Calculated properties

We ran r2SCAN+SOC on Ta4ZrNbC2N4 (Cm) and found that its calculated band gap is 0.00 eV.

When Hg3SeTe2 (P-4m2) is calculated with r2SCANh, the calculated band gap is 0.00 eV.

We ran HISS+SOC on AlGa3InN5 (R3m) and found that its calculated band gap is 2.67 eV.

We ran DFT-PBEsol on ordered LaAl0.5Ga0.5 (Pm) and found that its calculated band gap is 0.00 eV.

When Zr3STe3Se2 (P1) is calculated with HISS (remark: doubtful), the calculated band gap is 0.59 eV.

When AgAuCaGe2 (I-4m2) (keeping the CaAuCuGe2 lattice) is calculated with SG4, the calculated band gap is 0.00 eV.

When ordered CaS0.5Se0.5 (R-3m) (uniaxially strained by +1.5% along [0001]) is calculated with DFT-r2SCAN, the calculated band gap is 2.53 eV.

When Al4InP3As2 (R3m) (at 1.5 GPa) is calculated with r2SCAN+D4+SOC, the calculated band gap is 1.39 eV.

We ran DD-RSH-CAM on Al2CdSeTe3 (P1) (uniaxially strained by +3% along [010]) and found that its calculated band gap is 2.63 eV.

We ran DFT-HSE06 on Ga2ScN3 (Immm) and found that its calculated band gap is 2.88 eV.

When WZrSeTe3 (P3m1) is calculated with DFT-HSE06, the calculated band gap is 0.00 eV.

We ran DFT-PBEsol on Nb2TiSi2 (P4/mbm) and found that its calculated band gap is 0.00 eV.

We ran HSE06+D3(BJ) on ordered In0.5Ga0.5S (R3m) (-3% (0001) biaxial strain, out-of-plane dimension fixed) and found that its calculated band gap is 2.40 eV.

We ran HISS on AgYAs (P63/mmc) (keeping the YPdAs lattice) and found that its calculated band gap is 0.00 eV.

We ran PBEsol+DMFT on TiMoPt2Al4 (Pmmm) and found that its calculated band gap is 0.00 eV.

When In2GaB2N5 (Cm) is calculated with DFT-HSE06, the calculated band gap is 2.22 eV.